Simulation summary

When the cobalt impurity atom on the (0001) facet of Ru (ruthenium metal) [P63/mmc] (unreconstructed vicinal (01-19) surface with alternating A and B steps, mean terrace width 10.5 Å, close-packed B step (triangular microfacet), Co adatom at a terrace hcp site, one Co per 8.1 Å of step length) is calculated with GGA-PBEsol (remark: converged only to about 0.04 eV), the change in the work function from the clean surface's is -0.14 eV.

When dissolved Rh in Ta2C [P-3m1] (rich limits set by the pure elements or spontaneous vacancies, ignoring other compounds) is calculated with PBEsol on r2SCAN geometries (remark: not checked against measurements), the equilibrium activation energy of diffusion as an interstitial, from its most stable site (Ta-rich) is 6.63 eV and the equilibrium activation energy of diffusion as an interstitial, from its most stable site (C-rich) is 7.63 eV.

We ran r2SCAN molecular dynamics on one impact of a neutral 25 eV Ne atom on clean Si(100)-p(2×2) with buckled dimers (at normal incidence, aiming point 0.1 Å from the highest Si atom, line of incidence 0.10 Å from surface Si and 1.82 Å from Si at a depth of 1.4 Å, substrate at 0 K, depths relative to the highest substrate atom, positive into the substrate) (remark: one trajectory, not a mean) and found that its gain in potential energy (at 0.8 fs) is 0.05 eV, its gain in potential energy (at 5.1 fs) is 0.30 eV, its gain in potential energy (at 9.3 fs) is 1.65 eV, its gain in potential energy (at 13.8 fs) is 6.59 eV, its gain in potential energy (at 17.1 fs) is 13.98 eV and its gain in potential energy (at 29.6 fs) is 2.58 eV.

When the reaction H2O → OH* + H* (dissociative adsorption) on clean anatase TiO2 (101) surface (1.16 nm² surface cell) is calculated with transition-state theory on r2SCAN+rVV10 (remark: this method missed its lab check on barriers), the log10 of the rate constant of crossing the barrier in s⁻¹ (from the adsorbed state, 100 °C) is 5.3, the log10 of the rate constant of crossing the barrier in s⁻¹ (from the adsorbed state, 200 °C) is 6.7, the log10 of the rate constant of crossing the barrier in s⁻¹ (from the adsorbed state, 300 °C) is 7.7 and the log10 of the rate constant of crossing the barrier in s⁻¹ (from the adsorbed state, 400 °C) is 8.3.

We ran RPBE//r2SCAN+rVV10 on the etch step (*O)Si(CH3)3 + HF(g) + HF(g) → (*O)SiF(CH3)2 + CH4(g) + HF(g) (HF replacing CH3, with a second HF as the proton's relay) on α-cristobalite SiO2(101) with 2.4 OSiMe3 and 2.4 OH per nm² (1.63 nm² cell) (remark: r2SCAN+rVV10 missed its lab check on barriers; a higher saddle may lie on the way) and found that its activation barrier (from the adsorbed state) is 1.81 eV, its transition-state energy (relative to the separated reactants) is 1.28 eV, its reverse barrier (from the adsorbed products) is 2.97 eV and its overall barrier (largest rise from any state to a later one, desorption included) is 1.81 eV.

We ran GGA-PBEsol on the band of the bend of CH bonded to two C and Rh (mixed with the C-C stretch of CH bonded to two C and Rh; the 4th highest in wavenumber of 6 such; 2 modes per cell) at the reacting site before the step C5H5* + H* → CpH (earlier: CpH dissociates at a bond to H) on bare Rh(111) (1.0 nm² cell) (remark: such values missed their lab check in r2SCAN+rVV10) and found that its harmonic wavenumber (intensity-weighted mean) is 926 cm-1.

We ran r²SCAN on an O atom (bonded to 2 In and 2 Zn; 3.38 Å from the defect) at an O vacancy (charge +2; the missing O was bonded to 1 In, 1 Ga and 1 Zn; nearest metals Ga at 1.8 Å, Zn at 2.1 Å, In at 2.4 Å, Zn at 3.3 Å and In at 3.4 Å) in amorphous InGaZnO_x (In/Ga/Zn molar ratio 5/1/3) (remark: such values missed their lab check; a learned potential made the glass) and found that its quadrupole coupling C_Q of ¹⁷O is 2.50 MHz and its field-gradient asymmetry η is 0.35.

When a pair made of the zinc vacancy and a copper-on-zinc substitution in ZnO (zinc(II) oxide) (total magnetic moment 2 μB for q = -1 and 1 μB for q = -2, metastable configuration at q = -1) is calculated with HISS (remark: such values missed their lab check), the emission width at 0 K (electron capture at charge -1) is 0.46 eV and the emission width at 0 K (hole capture at charge -2) is 0.38 eV.

When an N atom (bonded to 2 H and C) of intact adsorbed aniline on clean Pt(111) surface (coverage = 0.94/nm2) is calculated with PBEsol ΔSCF on r2SCAN+rVV10 geometries (remark: not checked against measurements), the core-level N 1s binding-energy shift (relative to N bonded to 2 H and C in gaseous aniline, after adding the adsorbate-free surface's work function) is -0.21 eV.

When Cd on Sc's site in cubic Sc2O3 [Ia-3] (on the 8a site with 6 O neighbours at a mean 2.12 Å, with the pure elements as reservoirs) is calculated with HSE06 (remark: a lower state may be missing; a hybrid suits this metal reservoir poorly; not checked against measurements), the formation energy with Fermi level in mid gap is 7.04 eV, the most stable charge with Fermi level in mid gap is -1 e and the formation energy with Fermi level at valence band top (charge -1) is 9.89 eV.

We ran DD-PBE0 on HSE06 geometries on F on O's site next to Sr on Hf's site in HfO2 [Pca21] (charge 0, spin 1/2, on the O site with 3 Hf at a mean 2.10 Å, about C1 symmetry, nucleus: Hf with 7 O at 2.03 to 2.27 Å, 3.99 Å from the atom with the most spin) (remark: this charge is never the stable one; the electron may be partly the host's own) and found that its net spin on the atom (in its Voronoi cell) is 0.009 electrons.

When the band of the O-H stretch of OH bonded to two Al (the lower in wavenumber of 2 such; one mode per cell) at the reacting site before the step O-H* + Si(nPr)Cl3 → O-Si(nPr)Cl2* + HCl on hydroxylated α-Al2O3(0001), with 15.3 bridging OH per nm² (1.4 nm² cell) is calculated with r2SCAN+rVV10 (remark: such values missed their lab check in r2SCAN+rVV10), the harmonic wavenumber is 3806 cm-1, the anharmonic wavenumber (Morse estimate) is 3619 cm-1 and the harmonic wavenumber with D in place of H is 2769 cm-1.

We ran LAK + defect scattering theory on a pair made of the hafnium vacancy and the nitrogen interstitial in Al3Hf [I4/mmm] (TiAl3 prototype, Pearson symbol tI8) (remark: not checked against measurements) and found that its residual resistivity in the dilute limit (averaged over directions) is 34.9 μΩ cm per at.%.

We ran PBEsol ΔSCF on r2SCAN+rVV10 geometries on a Si atom (in H8NSi3; bonded to 3 H and N, and to Cu of the surface) of reacted trisilylamine (split into H8NSi3 (on Cu) and H (on Cu)) on bare Cu(100) (coverage 0.99 per nm²) (remark: not checked against measurements; other products may be lower) and found that its core-level Si 2p3/2 binding-energy shift (relative to Si bonded to 3 H and N in gaseous SiH3(NSi2H6), after adding the adsorbate-free surface's work function) is -1.46 eV.

We ran ωB97M-V/SMD//B3LYP-D4 on hydrolysis of the Zn–Se bond in the ZnSe cluster model Zn(OH)(H2O)2-SeH by H2O in aqueous solution (hydrolysis in pure water, 3 additional explicit water molecules) (remark: this method missed its lab check; includes the metal's uptake of water; the metal may hold too few waters) and found that its Gibbs energy of the reactant complex relative to the separated reactants (25 °C) is -7.9 kJ/mol, its Gibbs energy of the transition state relative to the separated reactants (Zn-Se breaks, 25 °C) is 42.5 kJ/mol and its Gibbs energy of the product complex relative to the separated reactants (25 °C) is 34.2 kJ/mol.

When a pair made of a titanium-on-silicon substitution and a silicon-on-carbon antisite in 4H-silicon carbide [P63mc] (4H polytype, charge -1, spin 1/2, on the quasi-cubic site of C and the quasi-cubic site of Si, about Cs symmetry, nucleus: Si with 4 C at 1.83 to 1.90 Å, 3.23 Å from the atom with the most spin, mean of 2 alike) is calculated with DD-PBE0 on HSE06 geometries, the net spin on the atom (in its Voronoi cell) is 0.008 electrons.